First-principles data

formula  space group  method  remark  energy relative to the composition-weighted average of MnCo3Al4 and MnRh3Al4 in their P4/mmm forms [meV atom⁻¹]
Mn2CoRh5Al8  I4/mmm  DFT-r2SCAN  doubtful: it includes the strain energy of another functional's geometry  8.862